Simulation summary

MoPt2Al4 (R-3m) by PBEsol → DOS within ~0.4 eV of E_F 0.658 states/eV per atom, Voigt–Reuss–Hill shear modulus 73.92 GPa, aggregate Young's modulus Y (VRH) 193.5 GPa, C11 276.1 GPa, C12 119.0 GPa, C13 114.4 GPa
Sr₂RhH₅ (I4mm) by r2SCAN → mass per unit volume 4.264 g/cm3, nearest-neighbor distance averaged over all atoms 1.939 Å, lattice parameter a 5.334 Å, lattice parameter c 7.752 Å, ⟨d⟩ from the Rh site to its 5 NNs 1.700 Å [experiment: Sr2RhH5 (fluorite-type metal lattice, Fm-3m): density 4.2 g/cm³]
PbCrF₄ (C2/m) by r2SCAN → direction-averaged hole mass m_h (harmonic mean) 4.162 m0, Voigt–Reuss–Hill shear modulus 21.79 GPa, aggregate Young's modulus Y (VRH) 57.21 GPa, largest atomic spin magnetic moment 3.729 μ_B, polycrystalline Poisson's ratio ν (Hill average) 0.313, v_L (polycrystal) 3.661 km s⁻¹
Ni₅Co₂Sn (I4/mmm) by r2SCAN → DOS within ~0.2 eV of E_F 0.786 states/eV per atom, spin polarization near E_F -56.03 %, largest atomic spin magnetic moment 2.035 μ_B
BaRhIrSn₂ (I-4m2) by WC → DOS within ~0.2 eV of E_F 0.446 states/eV per atom
KLaZrTiO6 (F-43m) by PBEsol → atomic volume 12.8 A^3/atom
Zn₂Ni₁₂CuAg (Cmmm) by PBEsol+DMFT → largest long-lived d-shell local moment in the paramagnetic state 0.263 μ_B, max. d-shell μ_inst 1.017 μ_B, quasiparticle mass enhancement 2.150
Pd₄GeSi (P4/mmm) by PET-OMat-S (machine-learned potential) → Voigt–Reuss–Hill shear modulus 40.62 GPa, aggregate Young's modulus Y (VRH) 111.1 GPa, C11 182.6 GPa, C12 128.1 GPa, C13 120.6 GPa, C33 163.0 GPa